Computed values

CaAg2V4O12 (space group #125), temp. 300 K by r²SCAN -> intragranular κ_lat along the a axis (grain size 100 nm) 1.5 W/mK, intragranular κ_lat along the b axis (grain size 100 nm) 1.5 W/mK, lattice contribution to the thermal conductivity along c within one grain of size 100 nm 1.6 W/mK